Simulation summary

hybrid DFT (HSE06) gives a neutral missing fluorine atom (VF) in BaBe2ZnB2O6F2 (space group P-3, no. 147) (42-atom cell, from the pure elements) (remark: doubtful: it includes the strain energy of another functional's geometry) a formation energy of 6.71 eV.